DFT results

Ta2WMo3N4 (tantalum tungsten molybdenum nitride) (space group #99) by r²SCAN => formation enthalpy -0.67 eV/atom
Cd2Zn2STe3 (space group Cm) by r²SCAN => electron effective mass m* 0.13 mₑ
Sr-Pd-In compound SrPdIn (space group #62), (001) slab, 12.7 Å thin film by HSE06 => electronic density of states near the Fermi level (within about 0.2 eV) 0.507 states/eV per atom
YSc6Se7S (space group #1), dopants close together by AM05 (remark: doubtful: it includes the strain energy of another functional's geometry) => energy of the pair relative to the two isolated defects 0.259 eV
Ba4As2Se (space group #227) by PET-OMat-S+D3(BJ) (machine-learned potential) => formation enthalpy -1.25 eV/atom
sodium thioarsenate (Na3AsS4) (space group #31) by LDA (remark: doubtful) => harmonic average of the effective mass of holes over crystal directions 2.650 mₑ
Ta-Fe-Pt compound TaFe2Pt (space group #119), (100) slab, 5.6 Å thin film by r²SCAN => total magnetic moment per atom 1.18 μ_B/atom
Ni-Ag-Cu-Al compound NiAgCu2Al6 (space group #8), (010) slab, 4.1 Å thin film by LDA => vacuum work function 4.48 eV